DFT-r2SCAN gives H_i in titanium tantalum nitride (TiTaN2) (I4_1/amd) (most stable site, H next to 2 Ta and 2 Ti and 4 N) (remark: the real crystal is probably full of vacancies, unlike this ideal one) a nearest H–Ta separation of 1.80 Å, a nearest H–Ti separation of 1.80 Å, a nearest H–N separation of 1.99 Å and a d(H–nearest ideal N site) of 1.83 Å.